triclinic MnV3Sb2(PO4)6 (space group P1, #1) by HSE06 -> computed band gap 1.69 eV
tetragonal Nb2NiRh (space group I4/mmm, #139) by r²SCAN -> plasma frequency 6.35 eV, rms Fermi velocity 5.30 ×10⁵ m/s, resistivity times mean free path 7.09 ×10⁻¹⁶ Ω m², lowest plasma frequency 6.21 eV, highest plasma frequency 6.62 eV, resistivity times mean free path along best axis 6.32 ×10⁻¹⁶ Ω m²